[HSE06 hybrid DFT] CsCl-type ScCo, Hf atom occupying a Sc lattice site, site fraction 1/16 (remark: doubtful: the moment doesn't fit the electron count, so bands are partly filled on this k-mesh): theoretical gap between filled and empty levels = 0.000 eV, net spin moment of the cell = 4.751 μB, largest spin moment on one atom = 1.427 μB
[SOGGA11] orthorhombic CaN6 [#70], Se atom occupying a N lattice site (3-fold site), 2.08% Se doping: theoretical gap between filled and empty levels = 0.733 eV
[HSE06 hybrid DFT] orthorhombic Pb4S3Te [#38], neutral Pb antisite on the Te site, 32 atoms per supercell (remark: doubtful: the moment doesn't fit the electron count, so bands are partly filled on this k-mesh): theoretical gap between filled and empty levels = 0.000 eV, net spin moment of the cell = 1.25 μB, largest spin moment on one atom = 0.338 μB
[DFT (PBEsol)] rhombohedral Ti3InN [#166], Bi atom occupying a Ti lattice site, site fraction 1/21: theoretical gap between filled and empty levels = 0.000 eV
[DD-RSH-CAM] HfS3 [P21/m], Ge substituting for S (site 3 of 3), 1 in 24: theoretical gap between filled and empty levels = 0.896 eV, net spin moment of the cell = 2 μB, largest spin moment on one atom = 0.584 μB
[HSE06 hybrid DFT] In3GaSb4 [Cm]: theoretical gap between filled and empty levels = 0.190 eV
[rVV10] trigonal HfSn2Se6 [#164], neutral Se vacancy defect (site 3 of 3), 36 atoms per supercell: theoretical gap between filled and empty levels = 0.176 eV
[DFT-LDA] hexagonal SrAl2As2 [#194]: theoretical gap between filled and empty levels = 0.096 eV
[DFT-LDA] hexagonal InGaSTe [#187], As atom occupying a Te lattice site, site fraction 1/8: theoretical gap between filled and empty levels = 0.000 eV
[optB88-vdW] Hg2SSe [P3m1]: theoretical gap between filled and empty levels = 0.000 eV
[r2SCANh] triclinic SrV4O10 [#2]: theoretical gap between filled and empty levels = 1.958 eV, largest spin moment on one atom = 0.741 μB
[HSE06 hybrid DFT] tetragonal Ba2ZrTiN4 [#99], C atom occupying a N lattice site (next to 1 Zr), site fraction 1/16: theoretical gap between filled and empty levels = 0.000 eV, largest spin moment on one atom = 0.347 μB
[DFT-LDA] orthorhombic ZrPdSi [#62], neutral Zr vacancy defect, 24 atoms per supercell: theoretical gap between filled and empty levels = 0.000 eV
[HSE06 hybrid DFT] MoReS4, sheet: theoretical gap between filled and empty levels = 1.012 eV
[DFT-LDA] monoclinic Ga5Al3As4Sb4 [#8], neutral Al vacancy defect (site 3 of 3), 32 atoms per supercell: theoretical gap between filled and empty levels = 0.000 eV
[r2SCAN meta-GGA] Co2B2O5 [P-1], N substituting for O (site 5 of 5), 1 in 20: theoretical gap between filled and empty levels = 0.465 eV